{"compound": "Re solute at the Σ9(114)[1-10] STGB in bcc Mo", "system": "solute swapped for a Mo atom 3.4 Å from the plane of the boundary, one per 0.84 nm² of boundary area", "method": "r2SCAN", "remark": "this method missed its lab check", "segregation energy relative to a substitutional site in bulk Mo (negative = favorable segregation) [eV]": -0.15}